Computed values

Within HSE06, a defect pair of the hydrogen interstitial and the hydrogen interstitial in m-zirconium oxide (charge +1, spin 1/2, about C1 symmetry, nucleus: Zr with 7 O at 2.05 to 2.29 Å, 3.32 Å from the atom with the most spin) (remark: hardly checked against measurements for such a metal; this charge is never the stable one; much of the isotropic part may be the PAW potential's error; the isotropic part is numerically unsure by about 3 MHz; the orbital term is left out, and may be large; the isotropic part lacks core polarization) is found to have a ⁹¹Zr isotropic hyperfine coupling constant of 8.90 MHz.